Simulation summary

| Formula | Symmetry | System | Functional | Mean nearest-neighbour distance [Å] | Shortest center-to-vertex distance in the Cr coordination polyhedron [Å] | Maximum distance from Cr to its first-shell neighbors [Å] |
|---|---|---|---|---|---|---|
| Ti2Cr | I4/mmm | +3% biaxial strain in the (001) plane, other dimensions held | r²SCAN | 2.635 | 2.635 | 2.635 |